DFT results

We ran r2SCAN+rVV10 on an isolated Al solute atom in Sb8Te9 (R-3m, rhombohedral) (remark: it replaces Sb; with a chemical potential of -0.02 eV for the replaced atom) and found that its heat of solution from its element is -0.66 eV.
When a random substitutional alloy of InAs0.062N0.938 (P6_3mc, hexagonal) is calculated with r2SCAN meta-GGA, the mean nearest neighbour distances (In–N) is 2.17 Å and the mean nearest neighbour distances (In–As) is 2.51 Å.
We ran r2SCAN with HSE06 band edges on a Li substitutional on Mg in ordered Mg0.5Zn0.5S (Pmc2_1, orthorhombic) (in the growth regime where the defect forms most readily) and found that its formation energy with Fermi level at valence band top (charge +1) is 1.02 eV, its formation energy with Fermi level at valence band top (charge 0) is 1.15 eV and its formation energy with Fermi level at valence band top (charge -1) is 1.95 eV.
We ran HSE06 hybrid DFT on a Ge substitutional on As in potassium hexafluoroarsenate(V) (R-3m, rhombohedral) (remark: further charges may be stable) and found that its transition level above valence band (0/-1) is 2.02 eV and its transition level below conduction band (0/-1) is 5.94 eV.
When the VMn2SbO6 (10-1) surface (P2_1/c, monoclinic) (top layer half a layer of O, then half a layer of O and O) is calculated with r2SCAN+U, the outer atoms move out from slab middle (O) is -0.24 Å.
When a pair made of a Sc substitutional on Ga and a Sc substitutional on Ga in wurtzite gallium mononitride is calculated with HSE06 hybrid DFT, the binding energy (positive if they attract) (Sc_Ga(0) + Sc_Ga(0) → Sc_Ga–Sc_Ga(0)) is 0.01 eV.
We ran r2SCAN meta-GGA on the FeCu2Ba2F12 (010) surface (P-1, triclinic) (top layer half a layer of F, then half a layer of F, half a layer of Fe, half a layer of F, half a layer of F and F) and found that its outer atoms move out from slab middle (F) is -0.24 Å.
We ran r2SCAN meta-GGA on the CaK3HP2O8 (100) surface (C2/m, monoclinic) (top layer O, then K, from the bulk band edges) and found that its ionization energy is 7.12 eV.
We ran PBE0 on a pair made of a Ti substitutional on Al and a Si substitutional on Al in alpha-aluminum(III) oxide (R-3c, rhombohedral) and found that its binding energy (positive if they attract) (Si_Al(+1) + Ti_Al(+1) → Si_Al–Ti_Al(+2)) is -0.36 eV, its binding energy (positive if they attract) (Si_Al(+1) + Ti_Al(0) → Si_Al–Ti_Al(+1)) is 0.12 eV, its binding energy (positive if they attract) (Si_Al(+1) + Ti_Al(-1) → Si_Al–Ti_Al(0)) is 0.56 eV and its binding energy (positive if they attract) (Si_Al(-1) + Ti_Al(-1) → Si_Al–Ti_Al(-2)) is 0.22 eV.
When Ni interstitial migration in 4H-carborundum (P6_3mc, hexagonal) (net charge 0) is calculated with HSE06 hybrid DFT, the migration barrier (within the (0 0 1) plane) is 1.75 eV.
We ran r2SCAN with HSE06 band edges on Si on Al's site in InAlP2 (I-42d) (in the growth that favours it most) (remark: further charges may be stable) and found that its formation energy with Fermi level at valence band top (charge +1) is -1.11 eV and its formation energy with Fermi level at valence band top (charge -1) is 3.83 eV.
We ran HSE06 hybrid DFT on the (001) surface of RbGaCr2O8 (C2/m) (ending in half a plane of Rb over O, from the bulk band edges) and found that its ionization energy is 6.32 eV.
When the (001) surface of Al2Te5 (C2/m) (ending in half a plane of Te over Te and AlTe) is calculated with r2SCAN+rVV10, the outer atoms move out from slab middle (Te) is -0.32 Å.
We ran r2SCAN with HSE06 band edges on a La substitutional on Sr in V3BiSr2O11 (P-1, triclinic) (2i site at (0.15, 0.25, 0.48), under the growth conditions most favorable for the defect) (remark: further charges may be stable) and found that its formation energy with Fermi level at valence band top (charge +1) is -2.54 eV and its formation energy with Fermi level at valence band top (charge 0) is 0.42 eV.
When the T2-molybdenum borosilicide (001) surface (top layer Si, then 2 Mo and, on the other side, top layer 2 Mo, then MoB2) is calculated with r2SCAN meta-GGA, the mean surface energy is 2.85 J/m² and the mean tensile surface stress averaged over directions is 1.9 N/m.
When the CdCu2SiTe2Se2 (111) surface (Fmm2, orthorhombic) (top layer half a layer of Cd, then Se and, on the other side, top layer half a layer of Cd, then Te) is calculated with r2SCAN+rVV10, the mean surface energy is 0.50 J/m² and the mean tensile surface stress averaged over directions is 0.5 N/m.